Calculated properties

Within LC-ωPBE-D3(BJ)/SMD//B3LYP-D4, the aqueous cleavage of the Si-O bond of Si(CH3)(OH)2-OSi(OH)3 (a cluster model of a low-k organosilicate) by HF with H3PO4 (3 further explicit waters, etchant at 1 mol/L, its parts already together, associative path) (remark: this method missed its lab check) is found to have a Gibbs energy of the reactant complex relative to the separated reactants (25 °C) of 17.7 kJ/mol, a Gibbs energy of the first transition state relative to the separated reactants (Si-F forms and H transfer, 25 °C) of 67.5 kJ/mol, a Gibbs energy of the intermediate relative to the separated reactants (adduct, 25 °C) of 55.1 kJ/mol and a Gibbs energy of the product complex relative to the separated reactants (25 °C) of 13.8 kJ/mol. Within LC-ωPBE-D3(BJ)/SMD//B3LYP-D4, the aqueous cleavage of the Ge-Si bond of GeH(SiH3)2-SiH3 (a cluster model of SiGe) by acid hydrolysis with H3O⁺ (3 further explicit waters, etchant at 1 mol/L, direct path with no adduct) (remark: this method missed its lab check) is found to have a Gibbs energy of the reactant complex relative to the separated reactants (25 °C) of 34.5 kJ/mol, a Gibbs energy of the transition state relative to the separated reactants (Ge-O forms, Ge-Si breaks and 2 H transfers, 25 °C) of 213.6 kJ/mol and a Gibbs energy of the product complex relative to the separated reactants (25 °C) of 54.9 kJ/mol. Within ωB97M-V/SMD//B3LYP-D4, Si-Si bond cleavage in SiH₂(SiH₃)-SiH₃ (a cluster model of silicon) by HF₂⁻ in aqueous solution (2 added explicit waters, c(etchant) = 1 mol/L, along the associative path) (remark: this method missed its lab check) is found to have a Gibbs energy of the reactant complex relative to the separated reactants (25 °C) of 29.2 kJ/mol, a Gibbs energy of the first transition state relative to the separated reactants (Si-F forms, 25 °C) of 68.3 kJ/mol, a Gibbs energy of the first intermediate relative to the separated reactants (adduct, 25 °C) of 61.6 kJ/mol, a Gibbs energy of the second intermediate relative to the separated reactants (with the bond broken and a new group on the center, 25 °C) of 93.4 kJ/mol, a Gibbs energy of the third transition state relative to the separated reactants (Si-O forms and 2 H transfers, 25 °C) of 96.0 kJ/mol and a Gibbs energy of the product complex relative to the separated reactants (25 °C) of -73.8 kJ/mol. HF₂⁻ attack on a SiF₃-Ge(GeH₃)₃ cluster representing SiGe with Si–Ge bond rupture in aqueous medium (3 added explicit waters, c(etchant) = 1 mol/L, along the associative path) was studied in r2SCAN-D4/SMD//B3LYP-D4 (remark: this method missed its lab check), where its Gibbs energy of the reactant complex relative to the separated reactants (25 °C) equals 24.0 kJ/mol, its Gibbs energy of the first intermediate relative to the separated reactants (adduct, 25 °C) equals -10.1 kJ/mol, its Gibbs energy of the second transition state relative to the separated reactants (Si-F forms and H transfer, 25 °C) equals 1.7 kJ/mol, its Gibbs energy of the second intermediate relative to the separated reactants (adduct, 25 °C) equals -22.9 kJ/mol, its Gibbs energy of the third intermediate relative to the separated reactants (with the bond broken and a new group on the center, 25 °C) equals -25.6 kJ/mol and its Gibbs energy of the product complex relative to the separated reactants (25 °C) equals -122.2 kJ/mol. Within LC-ωPBE-D3(BJ)/SMD//B3LYP-D4, the aqueous cleavage of the Si-H bond of SiH-H on an edge of a ten-atom cage cut from silicon and capped with H, as on a (100) face (a cluster model of silicon) by HF2⁻ with NH4⁺ (associative reaction path, 1 M etchant as a preformed complex, 3 added explicit waters) (remark: this method missed its lab check) is found to have a Gibbs energy of the reactant complex relative to the separated reactants (25 °C) of 31.6 kJ/mol, a Gibbs energy of the first transition state relative to the separated reactants (Si-F forms and 2 H transfers, 25 °C) of 78.3 kJ/mol, a Gibbs energy of the intermediate relative to the separated reactants (adduct, 25 °C) of 69.8 kJ/mol, a Gibbs energy of the second transition state relative to the separated reactants (Si-H breaks and H transfer, 25 °C) of 88.6 kJ/mol and a Gibbs energy of the product complex relative to the separated reactants (25 °C) of -13.2 kJ/mol. the aqueous cleavage of the Si-N bond of Si(NHSiH3)2(NH2)-NHSiH3 (a cluster model of silicon nitride) by HF with HCl (3 further explicit waters, etchant at 1 mol/L, its parts already together, associative path) was studied in LC-ωPBE-D3(BJ)/SMD//B3LYP-D4 (remark: this method missed its lab check), where its Gibbs energy of the reactant complex relative to the separated reactants (25 °C) equals -34.7 kJ/mol, its Gibbs energy of the first transition state relative to the separated reactants (Si-F forms and H transfer, 25 °C) equals -10.1 kJ/mol, its Gibbs energy of the first intermediate relative to the separated reactants (adduct, 25 °C) equals -47.4 kJ/mol, its Gibbs energy of the second transition state relative to the separated reactants (H transfer, 25 °C) equals -44.5 kJ/mol, its Gibbs energy of the second intermediate relative to the separated reactants (adduct, 25 °C) equals -79.5 kJ/mol and its Gibbs energy of the third intermediate relative to the separated reactants (adduct, 25 °C) equals -77.3 kJ/mol. aqueous-phase scission of the germanium–silicon bond in Ge(SiH₃)(OH)₂-SiH₃ (a molecular model for SiGe) by HF (2 extra explicit H2O, [etchant] = 1 M, direct route, no adduct) was studied in ωB97M-V/C-PCM//B3LYP-D4 (remark: this method missed its lab check), where its Gibbs energy of the reactant complex relative to the separated reactants (25 °C) equals 18.0 kJ/mol, its Gibbs energy of the first transition state relative to the separated reactants (Ge-F forms, Ge-Si breaks and 2 H transfers, 25 °C) equals 171.1 kJ/mol, its Gibbs energy of the intermediate relative to the separated reactants (with the bond broken and a new group on the center, 25 °C) equals 156.0 kJ/mol, its Gibbs energy of the second transition state relative to the separated reactants (2 H transfers, 25 °C) equals 155.4 kJ/mol and its Gibbs energy of the product complex relative to the separated reactants (25 °C) equals -23.3 kJ/mol. the aqueous-phase hydrolysis of the Si-Ge linkage by water in the Si(GeH₃)(OH)₂-GeH₃ cluster representing SiGe (microsolvated by 4 additional waters, in pure water, associative channel) was studied in LC-ωPBE-D3(BJ)/SMD//B3LYP-D4 (remark: this method missed its lab check), where its Gibbs energy of the reactant complex relative to the separated reactants (25 °C) equals 16.7 kJ/mol, its Gibbs energy of the first transition state relative to the separated reactants (Si-O forms, 25 °C) equals 65.6 kJ/mol, its Gibbs energy of the first intermediate relative to the separated reactants (adduct, 25 °C) equals 64.7 kJ/mol, its Gibbs energy of the second transition state relative to the separated reactants (Si-Ge breaks and H transfer, 25 °C) equals 85.5 kJ/mol, its Gibbs energy of the second intermediate relative to the separated reactants (with the bond broken and a new group on the center, 25 °C) equals 67.5 kJ/mol and its Gibbs energy of the product complex relative to the separated reactants (25 °C) equals -69.4 kJ/mol. bond-breaking attack by aqueous F⁻ on the Si–O bond of the Zr-silicate model cluster SiF₃–OZr(OH)₃ (3 added explicit waters, c(etchant) = 1 mol/L, along the associative path) was studied in r2SCAN-D4/SMD//B3LYP-D4 (remark: this method missed its lab check; includes the metal's uptake of water; the metal may hold too few waters; forms with a further bridge, which can be much lower, were left out), where its Gibbs energy of the reactant complex relative to the separated reactants (25 °C) equals -34.7 kJ/mol, its Gibbs energy of the first transition state relative to the separated reactants (Si-F forms, 25 °C) equals -31.4 kJ/mol, its Gibbs energy of the first intermediate relative to the separated reactants (adduct, 25 °C) equals -50.5 kJ/mol, its Gibbs energy of the second transition state relative to the separated reactants (2 H transfers, 25 °C) equals -25.5 kJ/mol, its Gibbs energy of the second intermediate relative to the separated reactants (adduct, 25 °C) equals -35.6 kJ/mol and its Gibbs energy of the third transition state relative to the separated reactants (Si-O forms and H transfer, 25 °C) equals -15.3 kJ/mol. Within ωB97M-V/C-PCM//B3LYP-D4, aqueous-phase scission of the germanium–oxygen bond in Ge(OH)-OGeOH (a molecular model for GeO) by the F⁻ ion (3 added explicit waters, c(etchant) = 1 mol/L, along the associative path) (remark: this method missed its lab check) is found to have a Gibbs energy of the reactant complex relative to the separated reactants (25 °C) of 23.1 kJ/mol, a Gibbs energy of the first intermediate relative to the separated reactants (adduct, 25 °C) of -0.4 kJ/mol, a Gibbs energy of the second transition state relative to the separated reactants (2 H transfers, 25 °C) of 18.2 kJ/mol, a Gibbs energy of the second intermediate relative to the separated reactants (adduct, 25 °C) of -2.3 kJ/mol, a Gibbs energy of the third transition state relative to the separated reactants (2 H transfers, 25 °C) of 12.8 kJ/mol and a Gibbs energy of the third intermediate relative to the separated reactants (adduct, 25 °C) of 0.6 kJ/mol. the aqueous cleavage of the Si-N bond of SiH(OH)2-NHSiH3 (a cluster model of silicon nitride) by HO2⁻ (keeping its O-O bond) (3 further explicit waters, etchant at 1 mol/L, associative path) was studied in LC-ωPBE-D3(BJ)/SMD//B3LYP-D4 (remark: this method missed its lab check), where its Gibbs energy of the reactant complex relative to the separated reactants (25 °C) equals -10.6 kJ/mol, its Gibbs energy of the first transition state relative to the separated reactants (Si-O forms, 25 °C) equals 24.1 kJ/mol, its Gibbs energy of the first intermediate relative to the separated reactants (adduct, 25 °C) equals 11.5 kJ/mol, its Gibbs energy of the second transition state relative to the separated reactants (H transfer, 25 °C) equals 23.9 kJ/mol, its Gibbs energy of the second intermediate relative to the separated reactants (adduct, 25 °C) equals 15.4 kJ/mol and its Gibbs energy of the third transition state relative to the separated reactants (Si-N breaks, 25 °C) equals 18.2 kJ/mol. Within ωB97M-V/C-PCM//B3LYP-D4, the aqueous-phase hydrolysis of the In-As linkage by water in the In(OH)₂(H₂O)-AsH₂ cluster representing InAs (model with 4 extra explicit waters, bond hydrolysis in pure water) (remark: this method missed its lab check; includes the metal's uptake of water; the metal may hold too few waters) is found to have a Gibbs energy of the reactant complex relative to the separated reactants (25 °C) of -19.3 kJ/mol, a Gibbs energy of the first transition state relative to the separated reactants (H transfer, 25 °C) of 100.2 kJ/mol, a Gibbs energy of the intermediate relative to the separated reactants (with the bond whole and no new group other than water on the metal, 25 °C) of 42.0 kJ/mol and a Gibbs energy of the product complex relative to the separated reactants (25 °C) of 45.0 kJ/mol. H₃PO₄-mediated Si–O bond hydrolysis in SiF₃–OSi(OH)F₂ (SiO₂ cluster model) in water (3 added explicit waters, c(etchant) = 1 mol/L, along the associative path) was studied in PBE0-D3(BJ)/SMD//B3LYP-D4 (remark: this method missed its lab check), where its Gibbs energy of the reactant complex relative to the separated reactants (25 °C) equals 1.9 kJ/mol, its Gibbs energy of the first intermediate relative to the separated reactants (adduct, 25 °C) equals 2.1 kJ/mol, its Gibbs energy of the second transition state relative to the separated reactants (H transfer, 25 °C) equals 3.5 kJ/mol, its Gibbs energy of the second intermediate relative to the separated reactants (adduct, 25 °C) equals -4.1 kJ/mol, its Gibbs energy of the third intermediate relative to the separated reactants (adduct, 25 °C) equals 31.0 kJ/mol and its Gibbs energy of the fourth transition state relative to the separated reactants (Si-O breaks, 25 °C) equals 38.3 kJ/mol. Within LC-ωPBE-D3(BJ)/SMD//B3LYP-D4, the aqueous cleavage of the Ge-Si bond of Ge(OH)F2-SiH3 (a cluster model of SiGe) by F⁻ (3 further explicit waters, etchant at 1 mol/L, associative path) (remark: this method missed its lab check) is found to have a Gibbs energy of the reactant complex relative to the separated reactants (25 °C) of 22.9 kJ/mol, a Gibbs energy of the intermediate relative to the separated reactants (adduct, 25 °C) of 5.2 kJ/mol, a Gibbs energy of the second transition state relative to the separated reactants (Ge-O forms, Ge-Si breaks and H transfer, 25 °C) of 166.3 kJ/mol and a Gibbs energy of the product complex relative to the separated reactants (25 °C) of -20.2 kJ/mol. Ge–H bond cleavage in GeH₃-H via acid hydrolysis with H₃O⁺ in water (3 extra explicit H2O, [etchant] = 1 M, direct route, no adduct) was studied in DLPNO-CCSD(T)/CBS//B3LYP-D4 plus ωB97M-V/SMD solvation (remark: this method missed its lab check), where its Gibbs energy of the reactant complex relative to the separated reactants (25 °C) equals 33.0 kJ/mol, its Gibbs energy of the transition state relative to the separated reactants (Ge-O forms, Ge-H breaks and 2 H transfers, 25 °C) equals 154.8 kJ/mol and its Gibbs energy of the product complex relative to the separated reactants (25 °C) equals 26.0 kJ/mol. the cleavage of the Si–N bond in the silicon nitride model cluster Si(NHSiH₃)₂(NH₂)-NHSiH₃ by aqueous OH⁻ in the presence of N(CH₃)₄⁺ (associative reaction path, 1 M etchant as a preformed complex, 3 added explicit waters) was studied in r2SCAN-D4/SMD//B3LYP-D4 (remark: this method missed its lab check), where its Gibbs energy of the reactant complex relative to the separated reactants (25 °C) equals 19.5 kJ/mol, its Gibbs energy of the first transition state relative to the separated reactants (Si-O forms, 25 °C) equals 45.3 kJ/mol, its Gibbs energy of the first intermediate relative to the separated reactants (adduct, 25 °C) equals 24.1 kJ/mol, its Gibbs energy of the second transition state relative to the separated reactants (H transfer, 25 °C) equals 34.2 kJ/mol, its Gibbs energy of the second intermediate relative to the separated reactants (adduct, 25 °C) equals 38.5 kJ/mol and its Gibbs energy of the product complex relative to the separated reactants (25 °C) equals -37.4 kJ/mol. Within r2SCAN-D4/SMD//B3LYP-D4, the aqueous cleavage of the Ti-O bond of Ti(OH)2F-OTi(OH)3 (a cluster model of TiO2) by H2O2 (keeping its O-O bond) (3 further explicit waters, etchant at 1 mol/L, a path on which the metal first binds the new group) (remark: this method missed its lab check; includes the metal's uptake of water; the metal may hold too few waters; forms with a further bridge, which can be much lower, were left out) is found to have a Gibbs energy of the reactant complex relative to the separated reactants (25 °C) of -19.7 kJ/mol, a Gibbs energy of the first transition state relative to the separated reactants (Ti-O forms and H transfer, 25 °C) of -13.2 kJ/mol, a Gibbs energy of the first intermediate relative to the separated reactants (with the bond whole and a new group other than water on the metal, 25 °C) of -47.6 kJ/mol, a Gibbs energy of the second transition state relative to the separated reactants (H transfer, 25 °C) of -50.8 kJ/mol, a Gibbs energy of the second intermediate relative to the separated reactants (with the bond whole and a new group other than water on the metal, 25 °C) of -69.8 kJ/mol and a Gibbs energy of the third transition state relative to the separated reactants (H transfer, 25 °C) of -31.8 kJ/mol. the reaction in water in which H₂O₂, acting with the F⁻ anion, oxidizes the Ge–Si bond of GeH₂(OH)-SiH₃ (a molecular model of SiGe) (3 additional explicit water molecules, 1 M preassociated etchant, stepwise oxidation) was studied in LC-ωPBE-D3(BJ)/SMD//B3LYP-D4 (remark: this method missed its lab check), where its Gibbs energy of the reactant complex relative to the separated reactants (25 °C) equals 11.4 kJ/mol, its Gibbs energy of the first transition state relative to the separated reactants (Si-O forms and 2 H transfers, 25 °C) equals 72.9 kJ/mol, its Gibbs energy of the intermediate relative to the separated reactants (with the bond whole, 25 °C) equals 69.1 kJ/mol, its Gibbs energy of the second transition state relative to the separated reactants (Ge-O forms, Ge-Si breaks and O-O breaks, 25 °C) equals 104.3 kJ/mol and its Gibbs energy of the product complex relative to the separated reactants (25 °C) equals -423.6 kJ/mol. Within LC-ωPBE-D3(BJ)/SMD//B3LYP-D4, Si(OH)₃-OH + H2O (HF-assisted) in water, Si-O bond cleavage (3 added explicit waters, c(etchant) = 1 mol/L, along the associative path) (remark: this method missed its lab check) is found to have a Gibbs energy of the reactant complex relative to the separated reactants (25 °C) of 21.8 kJ/mol, a Gibbs energy of the first transition state relative to the separated reactants (Si-O forms, 25 °C) of 68.8 kJ/mol, a Gibbs energy of the first intermediate relative to the separated reactants (adduct, 25 °C) of 65.2 kJ/mol, a Gibbs energy of the second intermediate relative to the separated reactants (adduct, 25 °C) of 81.9 kJ/mol, a Gibbs energy of the third intermediate relative to the separated reactants (adduct, 25 °C) of 65.0 kJ/mol and a Gibbs energy of the product complex relative to the separated reactants (25 °C) of 21.9 kJ/mol. Si-H bond oxidation by H₂O₂ together with F⁻ in water, with the Si(SiH₃)F₂-H cluster representing silicon (3 additional explicit water molecules, 1 M preassociated etchant, stepwise oxidation) was studied in LC-ωPBE-D3(BJ)/SMD//B3LYP-D4 (remark: this method missed its lab check), where its Gibbs energy of the reactant complex relative to the separated reactants (25 °C) equals 18.8 kJ/mol, its Gibbs energy of the first transition state relative to the separated reactants (Si-O forms and H transfer, 25 °C) equals 25.0 kJ/mol, its Gibbs energy of the intermediate relative to the separated reactants (adduct, 25 °C) equals 5.7 kJ/mol, its Gibbs energy of the second transition state relative to the separated reactants (Si-F forms, H-O forms, Si-H breaks, O-O breaks and H transfer, 25 °C) equals 82.5 kJ/mol and its Gibbs energy of the product complex relative to the separated reactants (25 °C) equals -469.7 kJ/mol. Within PBE0-D3(BJ)/SMD//B3LYP-D4, HO₂⁻-mediated Si–H bond oxidation of the Si model cluster Si(SiH₃)₃–H in water (no extra waters treated explicitly, 1 molar etchant, oxidation in multiple steps) (remark: this method missed its lab check; with so few waters the separated reactants lie too high, so the etchant seems too reactive) is found to have a Gibbs energy of the reactant complex relative to the separated reactants (25 °C) of 25.4 kJ/mol, a Gibbs energy of the intermediate relative to the separated reactants (adduct, 25 °C) of -7.4 kJ/mol, a Gibbs energy of the second transition state relative to the separated reactants (H-O forms, Si-H breaks and O-O breaks, 25 °C) of 45.3 kJ/mol and a Gibbs energy of the product complex relative to the separated reactants (25 °C) of -419.3 kJ/mol. aqueous-phase scission of the indium–oxygen bond in In(OH)₂(H₂O)-OIn(OH)₂(H₂O) (a molecular model for In₂O₃) by HBr (reactants plus 3 explicit H2O, preformed etchant complex conc. 1 M, incoming group attaches to the metal first) was studied in PBE0-D3(BJ)/SMD//B3LYP-D4 (remark: this method missed its lab check; includes the metal's uptake of water; the metal may hold too few waters; forms with a further bridge, which can be much lower, were left out), where its Gibbs energy of the reactant complex relative to the separated reactants (25 °C) equals -88.4 kJ/mol. the combined attack of HF and H₃O⁺ on a Si(OH)₃-NHBH₂ cluster representing SiBN with Si–N bond rupture in aqueous medium (associative reaction path, 1 M etchant as a preformed complex, 3 added explicit waters) was studied in r2SCAN-D4/SMD//B3LYP-D4 (remark: this method missed its lab check), where its Gibbs energy of the reactant complex relative to the separated reactants (25 °C) equals 19.3 kJ/mol. Within LC-ωPBE-D3(BJ)/SMD//B3LYP-D4, aqueous-phase scission of the zinc–tellurium bond in Zn(OH)(H₂O)₂-TeH (a molecular model for ZnTe) by HBr (reactants plus 3 explicit H2O, preformed etchant complex conc. 1 M, incoming group attaches to the metal first) (remark: this method missed its lab check; includes the metal's uptake of water; the metal may hold too few waters) is found to have a Gibbs energy of the reactant complex relative to the separated reactants (25 °C) of -55.2 kJ/mol, a Gibbs energy of the first transition state relative to the separated reactants (Zn-Br forms, 25 °C) of -41.8 kJ/mol, a Gibbs energy of the intermediate relative to the separated reactants (with the bond whole and a new group other than water on the metal, 25 °C) of -73.8 kJ/mol, a Gibbs energy of the second transition state relative to the separated reactants (Zn-Te breaks, 25 °C) of -23.4 kJ/mol and a Gibbs energy of the product complex relative to the separated reactants (25 °C) of -31.5 kJ/mol.